## perovskite SrTiO3, (110) film clamped to the lattice of LaNiO3, space group Imm2, pseudocubic axes a ≤ b
r2SCAN+rVV10 results
remark: not checked against measurements; functionals disagree on whether it's polar; omits the quantum motion that keeps real SrTiO3 non-polar
mean Ti polar displacement along the a axis: 0.015 Å
average polar displacement of Ti along b: 0.014 Å
site-averaged Ti polar displacement δ<sub>c</sub>: 0.000 Å

## oxygen-deficient Sc-doped rutile TiO<sub>2</sub> (2 Ti-site Sc and 1 O vacancy in 8 f.u.), film orientation: (001), biaxial strain: -2%, configuration: lowest-energy found, space group: Imm2, axes: ideal rutile (a ≤ b)
r2SCAN+rVV10 results
remark: not checked against measurements; undoped rutile TiO2 comes out much too soft; includes local shifts around the defects
mean Ti polar displacement along the a axis: 0.049 Å
average polar displacement of Ti along b: 0.049 Å
site-averaged Ti polar displacement δ<sub>c</sub>: 0.000 Å
ionic polarization calculated from formal charges: 7.3 μC/cm²

## periodic (001) heterostructure of rutile-structured TiO<sub>2</sub> and SiO<sub>2</sub>, 2 and 2 cation planes in turn, stress-free, space group P21, the ideal rutile cell's axes a ≤ b
DFT-PBEsol results
remark: not checked against measurements; functionals disagree on whether it's polar; undoped rutile TiO2 comes out much too soft
mean Ti polar displacement along the a axis: 0.000 Å
average polar displacement of Ti along b: 0.046 Å
site-averaged Ti polar displacement δ<sub>c</sub>: 0.000 Å

## rutile TiO2 with 5 Sn for Ti in 8 formula units, one quasi-random cell, stress-free, space group Imm2, the ideal rutile cell's axes a ≤ b
DFT (LDA) results
remark: not checked against measurements; undoped rutile TiO2 comes out much too soft; includes local shifts around the defects
mean Ti polar displacement along the a axis: 0.046 Å
average polar displacement of Ti along b: 0.046 Å
site-averaged Ti polar displacement δ<sub>c</sub>: 0.000 Å

## perovskite-type SrTiO<sub>3</sub>/CaTiO<sub>3</sub> superlattice with (111) interfaces, 1 and 1 cation planes in turn, stress-free, space group Pmn21, pseudocubic axes a ≤ b ≤ c
r2SCAN+rVV10 results
remark: not checked against measurements; omits the quantum motion that keeps real SrTiO3 non-polar
mean Ti polar displacement along the a axis: 0.000 Å
average polar displacement of Ti along b: 0.039 Å
site-averaged Ti polar displacement δ<sub>c</sub>: 0.039 Å

## beryllium- and fluorine-doped TiO<sub>2</sub> anatase (1 Be in place of titanium and 2 F in place of oxygen in 8 formula units), stress-free P1 structure, lowest-energy arrangement identified, parent anatase axes, a ≤ b
DFT (LDA) results
remark: not checked against measurements; includes local shifts around the defects
mean Ti polar displacement along the a axis: 0.010 Å
average polar displacement of Ti along b: 0.007 Å
site-averaged Ti polar displacement δ<sub>c</sub>: 0.069 Å

## Ge-doped rutile TiO<sub>2</sub> (1 Ge replacing Ti in 8 formula units), (110) thin film strained to match SnO<sub>2</sub> in plane, space group P1, a ≤ b in the ideal rutile setting
r2SCAN+rVV10 results
remark: not checked against measurements; for one orientation of the dopants; undoped rutile TiO2 comes out much too soft; includes local shifts around the defects
mean Ti polar displacement along the a axis: 0.033 Å
average polar displacement of Ti along b: 0.039 Å
site-averaged Ti polar displacement δ<sub>c</sub>: 0.120 Å

## anatase TiO<sub>2</sub> with 3 Ti replaced by Ga plus 1 Ga interstitial per 16 f.u., stress-free P1 structure, lowest-energy arrangement identified, parent anatase axes, a ≤ b
r2SCAN+rVV10 results
remark: not checked against measurements; includes local shifts around the defects
mean Ti polar displacement along the a axis: 0.005 Å
average polar displacement of Ti along b: 0.010 Å
site-averaged Ti polar displacement δ<sub>c</sub>: 0.016 Å

## oxygen-deficient Bi-doped rutile TiO<sub>2</sub> (2 Ti-site Bi and 1 O vacancy in 8 f.u.), most stable of the configurations tested, unstressed, monoclinic Cm, axes as in ideal rutile with a ≤ b
r2SCAN+rVV10 results
remark: not checked against measurements; undoped rutile TiO2 comes out much too soft; includes local shifts around the defects
mean Ti polar displacement along the a axis: 0.112 Å
average polar displacement of Ti along b: 0.112 Å
site-averaged Ti polar displacement δ<sub>c</sub>: 0.100 Å

## perovskite SrTiO<sub>3</sub> with 3 Ti replaced by Hf in a supercell of 8 formula units, one special quasirandom structure, stress-free, space group P1, pseudo-cubic axes ordered a ≤ b ≤ c
r2SCAN+rVV10 results
remark: not checked against measurements; omits the quantum motion that keeps real SrTiO3 non-polar; includes local shifts around the defects
mean Ti polar displacement along the a axis: 0.068 Å
average polar displacement of Ti along b: 0.068 Å
site-averaged Ti polar displacement δ<sub>c</sub>: 0.041 Å

## SrTiO<sub>3</sub> with the perovskite structure, (110) film at +2% biaxial strain, space group Cc, pseudocubic axes a ≤ b
DFT-PBEsol results
remark: not checked against measurements; omits the quantum motion that keeps real SrTiO3 non-polar
mean Ti polar displacement along the a axis: 0.077 Å
average polar displacement of Ti along b: 0.077 Å
site-averaged Ti polar displacement δ<sub>c</sub>: 0.111 Å

## perovskite SrTiO3 with 1 Hf for Ti in 4 formula units, (001) film at +1% biaxial strain, space group P1, pseudocubic axes a ≤ b
r2SCAN+rVV10 results
remark: not checked against measurements; for one orientation of the dopants; omits the quantum motion that keeps real SrTiO3 non-polar; includes local shifts around the defects
mean Ti polar displacement along the a axis: 0.081 Å
average polar displacement of Ti along b: 0.079 Å
site-averaged Ti polar displacement δ<sub>c</sub>: 0.063 Å

## anatase-phase TiO<sub>2</sub> with 2 Sc substituted for Ti and 1 O atom removed in a cell of 16 formula units, lowest-energy config. found, stress = 0, SG Pm, ideal anatase axes a ≤ b
DFT (LDA) results
remark: not checked against measurements; includes local shifts around the defects
mean Ti polar displacement along the a axis: 0.000 Å
average polar displacement of Ti along b: 0.003 Å
site-averaged Ti polar displacement δ<sub>c</sub>: 0.003 Å
ionic polarization calculated from formal charges: 0.6 μC/cm²

## anatase TiO2 with 1 Zn for Ti and 1 O vacancy in 16 formula units, lowest arrangement found, stress-free, space group Pm, the ideal anatase cell's axes a ≤ b
DFT-PBEsol results
remark: not checked against measurements; includes local shifts around the defects
mean Ti polar displacement along the a axis: 0.000 Å
average polar displacement of Ti along b: 0.005 Å
site-averaged Ti polar displacement δ<sub>c</sub>: 0.007 Å

## PbTiO<sub>3</sub> with the perovskite structure, (001)-oriented film under -2% biaxial strain, space group P4mm, pseudocubic setting with a ≤ b
r2SCAN+rVV10 results
remark: not checked against measurements
mean Ti polar displacement along the a axis: 0.000 Å
average polar displacement of Ti along b: 0.000 Å
site-averaged Ti polar displacement δ<sub>c</sub>: 0.314 Å

## perovskite (SrTiO<sub>3</sub>)_4 cell with 1 H inserted interstitially and Sc occupying 1 of the Ti positions, most stable configuration found, fully relaxed, P1 symmetry, pseudocubic a ≤ b ≤ c
r2SCAN+rVV10 results
remark: not checked against measurements; omits the quantum motion that keeps real SrTiO3 non-polar; includes local shifts around the defects
mean Ti polar displacement along the a axis: 0.003 Å
average polar displacement of Ti along b: 0.046 Å
site-averaged Ti polar displacement δ<sub>c</sub>: 0.100 Å